{"compound": "WC-type molybdenum mononitride", "method": "r²SCAN", "molybdenum 4d density of states at the Fermi energy per eV per molybdenum atom": 0.87, "nitrogen 2p density of states at the Fermi energy per eV per nitrogen atom": 0.14}
{"compound": "In3AgCa2", "space_group": "#25", "method": "r²SCAN", "average net Bader charge per Ca atom [e]": 1.37, "average net Bader charge per Ag atom [e]": -0.81, "average net Bader charge per In atom [e]": -0.64}
{"compound": "PdBa8O2", "space_group": "#12", "method": "r2SCAN+rVV10", "magnetization M [μB/atom]": 0.06}
{"compound": "YNi3Al2", "space_group": "P6/mmm", "method": "r²SCAN", "number of 4d electrons per yttrium atom in filled states": 2.1, "occupied Y 4d band centre relative to EF [eV]": -2.83, "number of 3d electrons per nickel atom in filled states": 8.9, "occupied Ni 3d band centre relative to EF [eV]": -2.22, "number of 3p electrons per aluminum atom in filled states": 2.4, "occupied Al 3p band centre relative to EF [eV]": -3.54}
{"compound": "HfMn2CaO6", "space_group": "#146", "method": "r2SCAN+U shifted to the HSE06 gap", "index of refraction at 589 nm for light polarized perpendicular to the c-axis": 2.95, "nc(589 nm)": 3.29}
{"compound": "Sc4RuPt3", "space_group": "P4/mmm", "method": "r²SCAN", "mean Bader atomic volume of scandium [Å^3]": 10.0, "mean Bader atomic volume of ruthenium [Å^3]": 23.3, "mean Bader atomic volume of platinum [Å^3]": 25.0}
{"compound": "Pb2Fr2O3", "space_group": "#199", "method": "r2SCAN+rVV10", "formation energy per atom [eV atom⁻¹]": -1.38}
{"compound": "Na3FeSiO7B", "space_group": "#11", "method": "r2SCAN+U", "theoretical smallest valence-to-conduction band separation at the same k-point [eV]": 0.57}
{"compound": "NbSnSb", "space_group": "Fmmm", "method": "r²SCAN", "average net Bader charge per Nb atom [e]": 0.70, "average net Bader charge per Sn atom [e]": -0.24, "average net Bader charge per Sb atom [e]": -0.46}
{"compound": "Bi2GaIn2", "space_group": "#72", "method": "r2SCAN+rVV10", "D(EF) [per eV per atom]": 0.47}
{"compound": "MnLiBr3", "space_group": "#11", "method": "r2SCAN+U+rVV10", "effective mass of electrons [m_e]": 2.50}
{"compound": "PdCuAgF6", "space_group": "#102", "method": "r2SCAN+U", "silver 4d density of states at the Fermi energy per eV per silver atom": 0.67, "copper 3d density of states at the Fermi energy per eV per copper atom": 0.063, "palladium 4d density of states at the Fermi energy per eV per palladium atom": 0.45, "fluorine 2p density of states at the Fermi energy per eV per fluorine atom": 0.10}
{"compound": "Zn9Pd2Ca", "space_group": "#141", "method": "r²SCAN", "ε″ (interband, 0.5 eV)": 172, "ε″ (interband, 0.75 eV)": 81, "ε″ (interband, 1 eV)": 41, "ε″ (interband, 1.25 eV)": 28, "ε″ (interband, 1.5 eV)": 23, "ε″ (interband, 2 eV)": 17}
{"compound": "Hg2CdO6Se", "space_group": "#2", "method": "r2SCAN shifted to the HSE06 gap", "theoretical absorption onset relative to the band gap [eV]": 0.94, "lowest photon energy with direct absorption coefficient α_dir ≥ 10 μm⁻¹ [eV]": 4.74, "coefficient of direct absorption for 589 nm light [per μm]": 0.00, "η_max of an ideal 0.5 μm thick solar cell (direct transitions only) [%]": 1.3}
{"compound": "ScCu2Te3", "space_group": "#11", "method": "r2SCAN+rVV10", "perceptual lightness L*": 62, "redness (a*)": -1, "yellowness (b*)": -6, "CIELAB chroma C*": 6}
{"compound": "Ag(XeF2)2(PF6)", "space_group": "I4/mcm", "method": "r2SCAN+rVV10", "number of 4d electrons per silver atom in filled states": 9.8, "band center ε_4d − E_VBM of occupied Ag states [eV]": -0.92, "number of 3p electrons per phosphorus atom in filled states": 0.8, "band center ε_3p − E_VBM of occupied P states [eV]": -7.49, "number of 5p electrons per xenon atom in filled states": 4.7, "band center ε_5p − E_VBM of occupied Xe states [eV]": -3.47}